Simulation summary

Compound	Space group	Functional	Energy of formation [eV/atom]	experiment
C22H34Co2N2O20	P-1	r²SCAN+rVV10	-0.7	-
InAu6Li	P-6m2	r²SCAN	-0.2	-
Ti3Tb2Ge4	Pnma	r²SCAN	-0.9	-
Ir2ZnGe	P4/mmm	r²SCAN	-0.2	-
Mn2O9P2	Pnma	r²SCAN+U	-2.1	-
AlTa	Cmmm	r²SCAN	-0.3	AlTa (phase not stated): formation enthalpy -0.416 eV/atom (298 K)
Al2VTi	P4/mmm	r²SCAN	-0.4	-
TaHfCAs	P-6m2	r²SCAN	-0.9	-
CrAgTe2	R3m	r²SCAN+rVV10	-0.3	-
Ba3Cu2Sb4	C2/m	r²SCAN+rVV10	-0.8	-
GaRhNiTi	F-43m	r²SCAN	-0.7	-
eta-Fe3W3C	-	r²SCAN	0.0	-
CuPt2Pd5	I4/mmm	r²SCAN	0.0	-
Bi2Ru3Zr2	R3m	r²SCAN	-0.4	-
AgPd4Sc5	P4/mmm	r²SCAN	-0.8	-
SnSrTeO6	P-31c	r²SCAN	-2.0	-